K₄MgBr₆ [R-3c, rhombohedral] | DFT-r2SCAN | K_0: 16 GPa
CrMn₆SnN₂ [P4/mmm, tetragonal] | DFT-r2SCAN | V/N: 13 Å³ per atom
YMg₅Pd₆ [P2/m, monoclinic] | DFT-r2SCAN | formation energy from the elements: -0.7 eV/atom
Cs2KZrOF5 [I4mm], (100) surface | the study of adsorption in HSE06 (starting from r2SCAN's structures) (remark: at this coverage) | adsorption energy E_ads of H at the HSE06 level: 1.35 eV
(110)-oriented BaPdGe₃ surface [I4mm, tetragonal] | DFT-r2SCAN | surface energy γ: 0.7 J/m^2
gamma-Sn₃N₄ | DFT-r2SCAN | V/N: 13 Å³ per atom
Pb₂TeCl₂ [P-3m1, trigonal] | DFT-HSE06 | calculated lowest direct bandgap: 1.99 eV
NiIn₃₁S₃₂ [Cm, monoclinic] | DFT-r2SCAN | V/N: 24 Å³ per atom